DFT results

Formula & Symmetry & Functional & Direction-averaged optical dielectric constant & Directionally averaged long-wavelength refractive index & Optical anisotropy Δn (ne − no) \\
\hline
CaMg₂N₂ (calcium magnesium nitride) & P3̄m1 & r²SCAN & 5.154 & 2.270 & 0.094 \\